formula; space group; case; theory; remark; result; lab value
monoclinic Ge2Si; Cm; Ga_Si center (site 2 of 4), 4.17% Ga-doped; r2SCAN meta-GGA; -; "unit-cell edge length a 20.46 Å; lattice parameter b 3.936 Å; c lattice constant 6.504 Å; average distance from the impurity site to the 4 nearest atoms 2.412 Å; volumetric strain based on volume per atom 0.166 %"; -
cubic barium yttrium oxide (BaY2O4); Fd-3m; -; DFT (PBEsol); -; static k value 15.6; -
Y2CuO4; Cmce; (110) surface, 4.9 Å film; DFT (PBEsol); -; DOS near EF (about ±0.2 eV) 0.596 states/eV per atom; -
Rb2AgVSe4; Fddd; (100) surface, 7.4 Å film; r2SCAN meta-GGA; -; valence band maximum below the vacuum level 4.07 eV; -
monoclinic ordered Sn0.25Ge0.75; Cm; In_Ge center (site 10 of 12), on 1 of 36 sublattice sites; HSE06 hybrid DFT; doubtful: it includes the strain energy of another functional's geometry; energy of substitution 0.39 eV; -
mitrofanovite Pt3Te4; -; -; HSE12s; -; DOS near EF (about ±0.4 eV) 0.282 states/eV per atom; -
triclinic silicon(IV) oxide (SiO2); P1; -; HISS; -; "calculated largest gap near EF 8.550 eV; calculated energy gap between occupied and unoccupied states 8.550 eV"; SiO2 (phase not stated): band gap 9.0 eV (300 K)
cubic FeCaBa2O6(110) slab; Fm-3m; t_film = 11.5 Å; MACE-MPA-0 (machine-learned potential); -; surface formation energy 1.20 J m⁻²; -
hexagonal Mn2Te3(10-11) slab; P6_3/mcm; t_film = 8.1 Å; MACE-MPA-0 (machine-learned potential); -; surface formation energy 0.31 J m⁻²; -
orthorhombic NiHfSc; Pnma; -; DFT (PBEsol); -; formation energy per atom -0.37 eV per atom; -
monoclinic Mo4Bi3YN12; C2; -; DSH; -; median ħω of optical transitions 4.976 eV; -
monoclinic GaSi3C3N; Pm; -; rev-vdW-DF2; -; calculated E_gap 2.66 eV; -
hexagonal Ag3Pt2La; P6/mmm; -; vdW-DF-C09; -; DOS near EF (about ±0.4 eV) 0.342 states/eV per atom; -
ZrSi2-type hafnium digermanide; -; -; rVV10; -; DOS near EF (about ±0.2 eV) 0.290 states/eV per atom; -
monoclinic Ca5SrS6; C2/m; Bi_S center (site 1 of 2), on 1 of 18 sublattice sites; DFT (PBEsol); -; "calculated largest gap near EF 1.042 eV; calculated energy gap between occupied and unoccupied states 0.000 eV"; -
TeAsCl; P63mc; sheet, 1 layer; HSE06+D3(BJ); doubtful: it includes the strain energy of another functional's geometry; formation energy per atom -0.18 eV per atom; -
monoclinic aluminum orthovanadate (AlVO4); C2/m; (001)-oriented surface, t_film = 18.1 Å; r2SCAN meta-GGA; -; conduction band minimum below the vacuum level 4.93 eV; -
zinc-blende aluminium nitride; -; Co_Al center, on 1 of 27 sublattice sites; DFT-LDA; doubtful; calculated largest gap near EF 0.869 eV; undoped AlN (zinc blende, F-43m): band gap 5.34 eV (indirect)
rhombohedral IrCuS2(11-20) slab; R-3m; t_film = 10.7 Å; PET-OMat-S (machine-learned potential); -; surface formation energy 0.89 J m⁻²; -
trigonal BiSb5Te9; P3m1; Sn_Bi center, on 1 of 4 sublattice sites; r2SCAN+D3(BJ); -; "unit-cell edge length a 4.286 Å; c lattice constant 30.97 Å; average distance from the impurity site to the 6 nearest atoms 3.102 Å; volumetric strain based on volume per atom -0.807 %"; -
tetragonal palladium dibromide (PdBr2); P4_2/mnm; Se_Br center, 12.5% Se-doped; HSE06 hybrid DFT; -; DOS near EF (about ±0.4 eV) 0.316 states/eV per atom; -
LaY3As4; Cmmm; -; HSE06 hybrid DFT; -; DOS near EF (about ±0.4 eV) 0.059 states/eV per atom; -
tetragonal GaInCu2Te4; I-42m; Ge_Ga center, on 1 of 4 sublattice sites; optB88-vdW; doubtful: it includes the strain energy of another functional's geometry; energy of substitution 1.01 eV; -
orthorhombic CuNi5Ge2; Pbam; Bi_Ge center, on 1 of 8 sublattice sites; optB88-vdW; -; DOS near EF (about ±0.4 eV) 0.547 states/eV per atom; -
orthorhombic ordered W0.5Mo0.5(010) slab; Amm2; t_film = 4.4 Å; HSE06 hybrid DFT; -; calculated E_gap 0.00 eV; -
orthorhombic silicon monotelluride (SiTe); Cmc2_1; two-dimensional crystal, 1 layer thick; rVV10; -; formation energy per atom 0.13 eV per atom; -
trigonal AlIn3Sc2N6; P31m; -; DFT (PBEsol); -; "polycrystalline shear modulus in the Voigt-Reuss-Hill approximation 54.78 GPa; polycrystalline Young's modulus (Hill) 146.4 GPa; elastic stiffness coefficient c11 234.1 GPa; elastic stiffness coefficient c12 126.1 GPa"; -
Au7In3; P-3c1; -; revTPSS; -; DOS near EF (about ±0.4 eV) 0.246 states/eV per atom; -
monoclinic HgGeSe(010) slab; P2_1/m; t_film = 4.0 Å; HSE06 hybrid DFT; -; conduction band minimum below the vacuum level 3.65 eV; -
tetragonal ordered Zr0.75Ti0.25N; I4/mmm; -; PET-OMat-S (machine-learned potential); -; V/N 11.6 Å3/atom; -
trigonal SnHfS2Te2; P3m1; neutral Te_S center (next to 3 Hf), supercell size: 24 atoms, reference: pure elements; r2SCAN+rVV10; doubtful: it includes the strain energy of another functional's geometry; E_form 1.38 eV; -
trigonal Cd3Mg3Se4Te2; P3m1; Bi_Te center (next to 4 Cd), on 1 of 8 sublattice sites; r2SCAN+D3(BJ); -; energy of substitution 1.91 eV; -